| Formula | Space group | Case | Method | Remark | Result |
|---|---|---|---|---|---|
| HfMgO₅Ti | Amm2 | -3% equibiaxial strain in (100), other strain components zero | SevenNet-0 (machine-learned potential) | - | energy relative to the unstrained cell 29.45 meV/atom; mean in-plane stress, positive in tension -13.42 GPa |
| MnFe2Co2 | Fmmm | +0.75% biaxial strain in the (001) plane | MACE-MPA-0 (machine-learned potential) | doubtful: it relaxed to a cell whose proportions differ from the given one's by over 8% | volume 11.5 Å³ per atom |
| spinel CdFe₂O₄ | - | - | DFT (PBE) | not the ground state | spin polarisation near the Fermi level -4.58 %; largest spin moment on one atom 3.924 μB |
| Al₂Co₃Pt₃ | Fmmm | spins antiparallel between neighbouring (001) planes | DFT (PBEsol) | - | volume 12.9 Å³ per atom |
| Cu₂GePbS₄ | I4̄ | +2.4% equibiaxial strain in (001), other strain components zero | r2SCAN meta-GGA | - | hole mass (harmonic mean over directions) 0.866 m_e; energy relative to the unstrained cell 9.929 meV/atom; mean in-plane stress, positive in tension 2.879 GPa |
| CuSn2GeO4 | Cm | at 2 GPa | rev-vdW-DF2 | - | density of states within about 0.2 eV of the Fermi level 0.402 states/eV per atom; spin polarisation near the Fermi level -8.80 %; largest spin moment on one atom 0.288 μB |
| Sr2GaSbO6 | Fm-3m | -1% biaxial strain in the (110) plane | DFT (PBEsol) | - | calculated smallest direct gap 1.209 eV |
| Mg2GeSiP4 | I-4 | at 10 GPa | PET-OMat-S (machine-learned potential) | - | volume 18.5 Å³ per atom |